Calculated properties

A surface W atom (bonded to 10 W, and to Si and I of the adsorbate; 0.1 Å above the adsorbate-free surface's top heavy atom; one of 2 alike) beside intact adsorbed SiH2I2 on bare W(110) surface (adsorbed at an areal density of 0.88/nm²) was studied in PBEsol ΔSCF on r2SCAN+rVV10 geometries (remark: its lab check passed, but had no case like this; at best metastable, as a reacted form is lower), where its W 4f7/2 core-level binding energy relative to EF (calibrated against one experimental peak) equals 31.26 eV and its W 4f7/2 chemical shift referenced to the substrate's own W 4f7/2 line equals -0.13 eV. One Ne atom in non-crystalline MgAl2O4 (at one cell's bottleneck, in a ring of 4 Al, 1 Mg and 5 O atoms, centred 1.38 Å from the nearest atom of the undisturbed glass, closest contact Ne to O 2.18 Å) was studied in rev-vdW-DF2 on r2SCAN+rVV10 geometries (remark: not checked against measurements; a learned potential made the glass; bonds of the glass change), where its gas permeation barrier, taken as the maximum insertion energy along the easiest path through the glass with respect to the free gas equals 2.92 eV and its bottleneck energy of the easiest diffusion path through the glass, relative to the most stable site equals 2.26 eV. Within DD-PBE0 on HSE06 geometries, the In–vacancy complex (In_{Ga}–V_{N}) in wurtzite GaN in #186 (charge 0, spin 1/2, about Cs symmetry, nucleus: Ga with 3 N at 1.95 Å, with the most spin) (remark: the isotropic part lacks core polarization) is found to have an isotropic hf interaction constant a of ⁶⁹Ga of 1220 MHz and a b(⁶⁹Ga) (axial hf term, A∥ = a + 2b) of 55.4 MHz. The Al–Al complex (Al_{Zr}–Al_{Zr}) in HfZrO4 in #7 (polar orthorhombic phase, Hf and Zr in alternate (001) planes, charge -1, spin 1/2, about C1 symmetry, nucleus: O with 1 Al at 2.04 Å, 1 Zr at 2.04 Å, 1 Hf at 2.14 Å and 1 O at 2.24 Å, 2.24 Å from the atom with the most spin) was studied in PBEsol on HSE06 geometries (remark: this charge is never the stable one), where its isotropic hyperfine parameter a for ¹⁷O equals -46.9 MHz, its A_dip(¹⁷O) (A∥ = A_iso + 2A_dip) equals -40.5 MHz, its ¹⁷O quadrupolar coupling constant CQ equals -3.25 MHz and its spin density integrated over the atom's Voronoi cell equals 0.257 electrons.